{"formula": "electron-impact fragmentation of HfCl2Br2 gas into the cation HfClBr2⁺ and the atomic anion Cl⁻", "xc": "B2GP-PLYP-D3(BJ)//ωB97X-D3(BJ)", "remark": "not checked against measurements", "thermodynamic threshold energy at 0 K [eV]": 9.34}